Relaxed structures from a DFT study of a free-standing 2.95 nm thick (001) film of NbAs (I41md); 20 atomic layers, unlike faces with the top one Nb-terminated, with 8.3 O atoms/nm² adsorbed in an ordered layer on the top face

They can include metastable forms, forms that only their symmetry keeps from distorting, and reference structures, such as a clean host or a free molecule. Many lattices were held, and may come from another functional.

A film (10 As, 10 Nb and 1 O atoms), relaxed in PBEsol:
21
Lattice="3.4692 0 0 0 3.4692 0 0 0 42.5" pbc="T T F"
As 1.753 0.004 7.711
Nb 0.019 1.738 8.662
As 1.756 1.739 10.619
Nb 0.022 0.004 11.571
As 0.035 1.739 13.523
Nb 1.771 0.005 14.465
As 0.041 0.006 16.422
Nb 1.777 1.74 17.365
As 1.799 0.006 19.323
Nb 0.067 1.741 20.265
As 1.809 1.743 22.222
Nb 0.077 0.008 23.164
As 0.105 1.743 25.12
Nb 1.841 0.009 26.061
As 0.11 0.009 28.016
Nb 1.845 1.745 28.959
As 1.869 0.012 30.912
Nb 0.137 1.747 31.876
As 1.874 1.75 33.776
Nb 0.141 0.014 34.944
O 0.143 1.748 35.941

A film (10 As, 10 Nb and 1 O atoms), relaxed in PBEsol:
21
Lattice="3.4692 0 0 0 3.4692 0 0 0 42.5" pbc="T T F"
As 1.752 0.02 7.742
Nb 0.018 1.754 8.689
As 1.754 1.757 10.646
Nb 0.021 0.023 11.595
As 0.031 1.758 13.546
Nb 1.767 0.024 14.482
As 0.035 0.029 16.437
Nb 1.771 1.764 17.373
As 1.783 0.031 19.327
Nb 0.05 1.766 20.262
As 1.788 1.772 22.217
Nb 0.054 0.038 23.153
As 0.067 1.774 25.106
Nb 1.802 0.04 26.041
As 0.07 0.046 27.995
Nb 1.805 1.781 28.924
As 1.809 0.047 30.891
Nb 0.075 1.782 31.805
As 1.81 1.781 33.829
Nb 0.075 0.048 34.823
O 0.078 0.058 36.553

A film (10 As, 10 Nb and 1 O atoms), relaxed in PBEsol:
21
Lattice="3.4692 0 0 0 3.4692 0 0 0 42.5" pbc="T T F"
As 1.73 0.014 7.724
Nb 3.463 1.749 8.676
As 1.729 1.753 10.633
Nb 3.463 0.02 11.585
As 3.46 1.757 13.536
Nb 1.725 0.024 14.477
As 3.458 0.034 16.431
Nb 1.723 1.77 17.37
As 1.718 0.039 19.324
Nb 3.452 1.775 20.264
As 1.716 1.788 22.218
Nb 3.451 0.055 23.156
As 3.446 1.793 25.111
Nb 1.711 0.059 26.049
As 3.444 0.07 28.003
Nb 1.709 1.806 28.95
As 1.706 0.074 30.897
Nb 3.44 1.809 31.84
As 1.706 1.82 33.78
Nb 3.438 0.086 34.988
O 1.705 0.087 36.001

A film (10 As, 10 Nb and 1 O atoms), relaxed in PBEsol:
21
Lattice="3.4692 0 0 0 3.4692 0 0 0 42.5" pbc="T T F"
As 1.734 0.004 7.731
Nb 0 1.738 8.683
As 1.734 1.738 10.639
Nb 0 0.004 11.591
As 0 1.738 13.541
Nb 1.734 0.004 14.481
As 0 0.004 16.435
Nb 1.734 1.738 17.374
As 1.734 0.004 19.329
Nb 0 1.738 20.268
As 1.734 1.738 22.222
Nb 0 0.004 23.162
As 0 1.738 25.116
Nb 1.734 0.004 26.055
As 0 0.004 28.009
Nb 1.734 1.738 28.949
As 1.734 0.004 30.9
Nb 0 1.738 31.861
As 1.734 1.738 33.757
Nb 0 0.004 34.921
O 0 1.738 35.918

A film (10 As, 10 Nb and 1 O atoms), relaxed in r2SCAN:
21
Lattice="3.4692 0 0 0 3.4692 0 0 0 42.5" pbc="T T F"
As 1.734 0.004 7.425
Nb 0 1.738 8.423
As 1.734 1.738 10.403
Nb 0 0.004 11.393
As 0 1.738 13.368
Nb 1.734 0.004 14.343
As 0 0.004 16.321
Nb 1.734 1.738 17.294
As 1.734 0.004 19.274
Nb 0 1.738 20.246
As 1.734 1.738 22.224
Nb 0 0.004 23.196
As 0 1.738 25.175
Nb 1.734 0.004 26.147
As 0 0.004 28.125
Nb 1.734 1.738 29.096
As 1.734 0.004 31.071
Nb 0 1.738 32.066
As 1.734 1.738 33.979
Nb 0 0.004 35.181
O 0 1.738 36.189
